First-principles data

compound & case & theory & aluminum-27 nuclear quadrupole coupling eQV_zz/h [MHz] & quadrupolar asymmetry parameter η$_Q$ & ∫(ρ↑ − ρ↓) dV over the atom's Voronoi cell [electrons] & PAW-sphere s spin population of the atom [electrons] & p-orbital spin population in the atom's PAW sphere [electrons] & integrated d spin density inside the atomic PAW sphere [electrons] \\
\hline
AlN (aluminum nitride) & Sc–B complex (Sc$_{\mathrm{Al}}$–B$_{\mathrm{Al}}$), charge -1, spin 1/2, about C1 symmetry, nucleus: Al with 4 N at 1.82 to 1.90 Å, 3.25 Å from the atom with the most spin & HSE06 & -4.54 & 0.57 & 0.012 & 0.006 & 0.005 & 0.001 \\